DFT results

Compound	Symmetry	Method	Result
C$_7$H$_{13}$N$_3$O$_3$	No. 4	r2SCAN+rVV10 shifted to the HSE06 gap	direct absorption onset at α = 1 μm⁻¹ 5.21 eV; calculated optical absorption onset relative to E$_g$ 0.00 eV; direct absorption onset at α = 10 μm⁻¹ 5.21 eV; α$_{direct}$ at λ = 589 nm 0.00 per μm; ideal solar cell efficiency for a 0.5 μm thick absorber with direct absorption only 0.0 %
K3LiPd2O6	C2/m	r²SCAN	electron effective mass for density of states calculations 6.6 m_0; effective density of states for electrons at T = 300 K 4.3e+20 cm^-3; gap to the next-higher conduction band 0.17 eV; hole effective mass m$_p$* 2.3 m_0; DOS effective mass m*$_{DOS}$ (holes) 4.0 m_0; N$_v$ at 300 K 2e+20 cm^-3
C12H10O2S2	P21/c	HSE	calculated band-gap energy 2.67 eV
Ba2InNbO6	P4/mmm	HSE	calculated band-gap energy 1.27 eV